Crystal, Symmetry, Case, Functional, Positron lifetime in the defect-free lattice [ps]
hexagonal TbPt2In, "P6_3/mmc, No. 194", -, "r2SCAN, with the LDA for the positron", 171
tetragonal ErPt2Si2, "I4/mmm, No. 139", vacancy: Pt, "r2SCAN, with the LDA for the positron", 155